First-principles data

platinum dibismuthide (PtBi2) (P-3m1, #164), neutral platinum vacancy defect, 27-atom simulation cell, Bi-rich chemical potentials
functional: r2SCAN meta-GGA
ΔEf: 0.59 eV